Simulation summary

Crystal	Case	Method	Remark	Energy of reaction (final minus initial state) [eV]
near-interface Si dangling bond with one O and two Si back-bonds at SiO2-covered Si0.75Ge0.25(001) strained to Si	0.7 Å into the Si0.75Ge0.25 from interface 2, total charge 0, reaction: Si• + H2O → Si-OH + H	HSE06	one path at one site in one model; the released atom ends up bonded, not free; an end point may not be fully relaxed; the path dips below its start; not checked against measurements	-0.99